Calculated properties

| Compound | Symmetry | System | Theory | Remark | E_surf [J/m²] |
|---|---|---|---|---|---|
| Ga2AlAsS3(101) | Cm, monoclinic | - | r2SCAN+rVV10 | may be polar | 0.72 |
| RbMgBr3(21-30) | P63/mmc, hexagonal | - | r2SCAN+rVV10 | - | 0.22 |
| Li3V2Sb4(10-11) | P63/mmc, hexagonal | - | DFT (PBEsol) | - | 0.94 |
| ReCoBe(121) | Imma, orthorhombic | - | DFT (r2SCAN) | - | 3.20 |
| Na4FeAl3O8(10-1) | P1, triclinic | - | DFT (r2SCAN) | - | 1.39 |
| A15 Ti3Ir(100) | Pm-3n, cubic | - | DFT (r2SCAN) | - | 2.23 |
| NdMg2FeO6(001) | Pc, monoclinic | - | DFT (r2SCAN) | may be polar | 1.44 |
| ordered Ga0.75Al0.25Sb(310) | P-43m, cubic | - | r2SCAN+rVV10 | - | 0.78 |
| BaAuO2 | C2/m | (021) surface | DFT (r2SCAN) | - | 0.63 |
| magnesium tetraboride(101) | Pnma, orthorhombic | - | r2SCAN+rVV10 | - | 2.29 |
| Ca2PbSiN4(101) | I-42m, tetragonal | - | DFT (r2SCAN) | - | 0.60 |
| Li2BeI4(110) | I-42m, tetragonal | - | r2SCAN+rVV10 | - | 0.23 |